DFT results

[DFT-r2SCAN] Au2 Mo1 O6 Pt1 (space group #65): net magnetic moment μ = 0.00 μB per atom
[DFT-r2SCAN] B1 Cr5 (space group #164): net magnetic moment μ = 0.50 μB per atom
[r2SCAN+rVV10] TiSn3O5 (space group C2/c): net magnetic moment μ = 0.00 μB per atom
[DFT-r2SCAN] Ag2 Hf1 O5 Pt1 (space group #2): net magnetic moment μ = 0.00 μB per atom